Simulation summary

1. BaCaGa in P4/nmm, (101) surface, 4.3 Å film: HSE06 E_vac − EF 2.39 eV
2. (010) monoclinic CuGeHf2 surface in P21/m, film 11.2 angstroms in thickness: HSE06 E_vac − EF 3.71 eV